First-principles data

- Tl2TeCl6 (Fm-3m), +2% uniaxial strain along [001]: DFT-PBE calculated lowest direct bandgap 2.449 eV
- Hg6SSe5 (Cm): DFT-PBE volume per atom 30.2 Å^3/atom
- ordered Cd0.5Zn0.5Sn0.5Ge0.5O3 (R3), +5.4% shear strain between [0001] and [1-100]: DFT-PBEsol elastic strain energy 2.769 meV atom⁻¹, shear stress component 1.413 GPa
- ordered Ge0.25Si0.75 (Cm), -3% biaxial strain in the (001) plane, other dimensions held: HSE06@PBE calculated lowest direct bandgap 0.991 eV